Computed values

Y5Cu2Sn [I4/mcm], 119Sn Mössbauer spectrum | DFT-r2SCAN | isomer shift at Sn nuclei (CaSnO3 or SnO2 standard) 1.70 mm/s | Sn Mössbauer ΔEQ 0.31 mm/s | electric field gradient (EFG) Vzz at tin nuclei -3.78 ×10²¹ V/m² | EFG asymmetry parameter η at the Sn site 0.00